ordered Sc₀.₂₅Ga₀.₇₅N in Cm by DFT (r2SCAN) (remark: signs depend on the cell's orientation) → piezoelectric stress constant (e11) -0.49 C m⁻², piezoelectric stress constant (e12) 0.27 C m⁻², piezoelectric stress constant (e13) 0.06 C m⁻², piezoelectric stress constant (e15) -0.64 C m⁻², piezoelectric stress constant (e24) 0.33 C m⁻², piezoelectric stress constant (e26) 0.17 C m⁻²
RbCu₂TaTe₄ in Ama2 by r2SCAN+rVV10 and r2SCAN (remark: signs depend on the cell's orientation) → piezoelectric stress constant (e15) 0.13 C m⁻², piezoelectric stress constant (e24) 0.05 C m⁻², piezoelectric stress constant (e31) -0.01 C m⁻², piezoelectric stress constant (e32) 0.03 C m⁻², piezoelectric stress constant (e33) 0.09 C m⁻²
Ge₄SiS₆ in Cc by r2SCAN+rVV10 and r2SCAN (remark: signs depend on the cell's orientation) → piezoelectric stress constant (e31) 0.02 C m⁻², piezoelectric stress constant (e32) -0.10 C m⁻², piezoelectric stress constant (e33) 0.54 C m⁻², piezoelectric stress constant (e35) 0.03 C m⁻²
ordered Mg₀.₅Zn₀.₅Se in I4̄2d by r2SCAN+rVV10 and r2SCAN (remark: signs depend on the cell's orientation) → piezoelectric stress constant (e14) 0.15 C m⁻², piezoelectric stress constant (e36) 0.17 C m⁻²